| crystal | symmetry | system | functional | remark | result |
|---|---|---|---|---|---|
| trigonal ordered Si$_{0.5}$Ge$_{0.5}$ | P3m1 | - | GGA-PBEsol | - | lowest Γ-point phonon frequency excluding acoustic modes (imaginary reported as negative) 63.98 cm-1 |
| tetragonal CeFeGe$_3$ | I4mm | - | GGA-PBEsol | without LO-TO splitting | highest Γ-point phonon frequency 333 cm-1 |
| orthorhombic Br$_3$CsGe | Pnma | - | GGA-PBEsol | - | atomic volume 33.0 Å^3/atom |
| tetragonal AuTi$_3$ | P4/mmm | +1% biaxial strain in the (001) plane | HSE12s | without LO-TO splitting | highest Γ-point phonon frequency 267 cm-1 |